First-principles data

Crystal  Symmetry  System  Functional  Remark  E_b of interstitial F to the vacancy (no ZPE, E_b > 0 for attraction) [eV]  F–vacancy binding energy (relative to interstitial F, positive for attraction, with r2SCAN ZPE correction) [eV]
niobium subnitride  #162  one F atom captured by the Nb monovacancy, F with 3 Nb and 3 N neighbors  RPBE on rescaled r²SCAN geometries  not checked against measurements  2.45  2.47
palladium  #225  F–vacancy complex, F at a site neighboring 12 Pd  PBEsol on rescaled r²SCAN geometries  not checked against measurements; run without spin, though r2SCAN would give the crystal moments  2.75  2.79
tungsten monocarbide  #187  one F atom captured by the C monovacancy, F with 6 W and 8 C neighbors  RPBE on rescaled r²SCAN geometries  not checked against measurements  4.24  4.30
MoP  P-6m2  F trapped at a vacancy of Mo, F next to 2 Mo and 4 P  PBEsol on rescaled r²SCAN geometries  not checked against measurements  2.17  2.19
TiTaN2  I41/amd  F trapped at a vacancy of N, F next to 3 Ta and 3 Ti and 12 N  PBEsol on rescaled r²SCAN geometries  not checked against measurements; the real crystal is probably full of vacancies, unlike this ideal one  4.54  4.58
titanium diboride  #191  one F atom captured by the B monovacancy, F with 3 Ti and 4 B neighbors  RPBE on rescaled r²SCAN geometries  not checked against measurements  3.36  3.37